1. Sc₅SiTe₅ (C2/m): r²SCAN+rVV10 theoretical band gap 0.00 eV
2. Ga3WMo3Se11 (P321): DD-r²SCANH with spin-orbit coupling theoretical band gap 1.69 eV
3. ordered RbGa₀.₅Al₀.₅Sn₂ (I4̄2d): hybrid DFT (HSE06) theoretical band gap 0.60 eV
4. MgRuB4 (Pbam): hybrid DFT (HSE06) theoretical band gap 0.00 eV
5. Mo₃TiCs₂O₁₂ (P1): DFT (r2SCAN) theoretical band gap 3.47 eV
6. InPt₂Hf₂As (I4̄2d): hybrid DFT (HSE06) theoretical band gap 1.20 eV
7. V₂PdCa₂O₈ (P2₁/c): hybrid DFT (HSE06) theoretical band gap 3.53 eV
8. Ge7Se8 (Amm2): hybrid DFT (HSE06) theoretical band gap 0.85 eV
9. YAlF6 (Fm-3m): PBE0 theoretical band gap 10.34 eV
10. Os₂SrO₆ (P3̄1m): hybrid DFT (HSE06) theoretical band gap 2.36 eV
11. Zr₄Mg₃LiN₈ (P4̄m2): DFT (r2SCAN) theoretical band gap 0.00 eV
12. SrGd2O4 (Pnma): hybrid DFT (HSE06) theoretical band gap 5.07 eV
13. LiAlSi7As2 (P3m1): hybrid DFT (HSE06) theoretical band gap 0.44 eV
14. Zn3In2VO8F (Cmc21): hybrid DFT (HSE06) theoretical band gap 3.54 eV
15. HfCu₃Te₃I (R3m): hybrid DFT (HSE06) theoretical band gap 1.93 eV
16. Ta5Sn2Ge (I4/mcm): r²SCAN+rVV10 theoretical band gap 0.00 eV
17. Ta₉RhO₂₄ (P1): DD-r²SCANH with spin-orbit coupling theoretical band gap 3.77 eV
18. CuTl₂AsO₄ (P2₁/c): r²SCAN+U theoretical band gap 1.91 eV
19. Sr4AlNbO8 (P21/c): hybrid DFT (HSE06) theoretical band gap 4.59 eV
20. Os₆CrTiB₁₆ (P6̄m2): DFT (r2SCAN) theoretical band gap 0.00 eV
21. Ga₂CuAsSe₂ (I4̄m2): hybrid DFT (HSE06) theoretical band gap 0.89 eV
22. Zn₂CuYb (Cmcm): DFT (r2SCAN) theoretical band gap 0.00 eV
23. ordered CaGe₀.₂₅Si₀.₇₅N₂ (P4̄): hybrid DFT (HSE06) theoretical band gap 5.31 eV
24. PtBP (Cmc21), no spin: hybrid DFT (HSE06) theoretical band gap 0.00 eV